First-principles data

* B₂H₆ on hydroxylated α-cristobalite SiO₂(101) with 4.9 Q3 silanols per nm², adsorbed without dissociation, 0.61/nm²: HSE06-D3//r²SCAN+rVV10 (remark: the same calculation in r2SCAN+rVV10 missed its lab check) adsorption energy, defined as E(adsorbate/surface) − E(surface) − E(free adsorbate) -0.32 eV
* aniline adsorbed on bare monoclinic HfO2(-111), coverage 0.76 per nm², intact: HSE06-D3//r²SCAN+rVV10 adsorption energy, defined as E(adsorbate/surface) − E(surface) − E(free adsorbate) -1.90 eV